First-principles data

Formula; Method; Remark; Result
an adatom of Sb on free-standing monolayer 1T-ZrS2; rev-vdW-DF2; not checked against measurements; E_f(q = 0), referenced to bulk Sb 1.79 eV
single-atom Cl adsorbate on the Se face of unsupported Janus 2H MoSSe monolayer; HSE06; not checked against measurements; formation enthalpy of the neutral defect with respect to Cl2(g) 0.63 eV
Si_Ga point defect in suspended monolayer GaTe; r2SCAN+rVV10; not checked against measurements; formation energy when neutral (from diamond-structure Si and solid Ga) 1.94 eV
isolated Sb adatom on an unsupported GaSe monolayer; HSE06; not checked against measurements; E_f(q = 0), referenced to bulk Sb 2.46 eV
Ti_S point defect in suspended monolayer 1T-HfS2; r2SCAN+rVV10; "depends on the cell's size; the same atoms are lower as another defect; a lower bound, as the guest's own compounds aren't counted; not checked against measurements"; "E_form (neutral, Hf-rich, hcp Ti reservoir) 2.19 eV; E_form (neutral, S-rich, hcp Ti reservoir) 4.79 eV"
C-on-S substitutional defect in unsupported monolayer 2H-WS2 subjected to 2% equibiaxial compression; rev-vdW-DF2; "a lower bound, as the guest's own compounds aren't counted; not checked against measurements"; "E_f (q = 0), W-rich, μ_C from graphite 2.44 eV; E_f (q = 0), S-rich, μ_C from graphite 3.66 eV"
F replacing one S atom in isolated 1L puckered GeS; rev-vdW-DF2; not checked against measurements; formation energy in the neutral charge state with gas-phase F2 and α-S as references -1.21 eV
Nb_Sn point defect in suspended monolayer 1T-SnS2; HSE06; not checked against measurements; neutral defect formation energy referenced to bcc Nb and α-Sn -1.33 eV